Computed values

* C22H24CuN4O4 (No. 2): r2SCAN+rVV10 shifted to the HSE06 gap refractive index at 589 nm (at 40° from b) 1.56, refractive index at 589 nm (at 24° from a) 1.76, refractive index at 589 nm (at 31° from c) 1.87
* Nb2RuPd (No. 123): DFT (r2SCAN) permittivity at 633 nm (ε1) -3.2, permittivity at 633 nm (ε2) 35
* Ba2NiReO6 (No. 225): hybrid DFT (HSE06) theoretical least direct gap 1.34 eV
* Cu6FeGeSe8 (No. 216): hybrid DFT (HSE06) theoretical band gap 0.00 eV
* NdZnAsO (No. 129): DFT (r2SCAN) hole mass (in the ab plane) 0.31 m_e, hole mass (along c) 2.1 m_e
* Cs4AgIBr2 (No. 10): r2SCAN+rVV10 mean Bader basin volume (Cs) 42.5 Å³, mean Bader basin volume (Ag) 57.6 Å³, mean Bader basin volume (I) 63.0 Å³, mean Bader basin volume (Br) 49.5 Å³
* Zr4AuC3 (No. 194): DFT (r2SCAN) wavelength (dip in reflectance) 440 nm, reflectance (dip in reflectance) 42 %
* Rb3Pu3SnTe8 (No. 166): r2SCAN+rVV10 band centre from the Fermi level (filled shells, Sn 5s) -6.83 eV, electrons per atom (filled shells, Sn 5p) 2.1, electrons per atom (filled shells, Te 5s) 1.7, band centre from the Fermi level (filled shells, Te 5s) -10.39 eV, electrons per atom (filled shells, Te 5p) 4.5, band centre from the Fermi level (filled shells, Te 5p) -1.90 eV